First-principles data

The etch step (*N)2(*NH)SiH + HF(g) + NH3(g) → (*N)2SiHF···*NH2 + NH3(g) (HF adding across the Si-N back bond (to *NH), with NH3 as the proton's relay) on β-phase Si3N4(0001) with 6.0 Si-H and 6.0 NH per square nanometre (1.50 nm² cell) was studied in r²SCAN+rVV10, where its Si-F distance at the transition state (a bond that the reaction forms) equals 1.76 Å, its transition-state N-H distance, shorter of the two bonds made equals 1.01 Å, its transition-state N-H distance, longer of the two bonds made equals 1.28 Å, its scissile F–H bond length in the transition structure equals 2.23 Å, its scissile N–H bond length in the transition structure equals 1.36 Å and its lower bound for the imaginary wavenumber at the transition state equals 956 cm-1.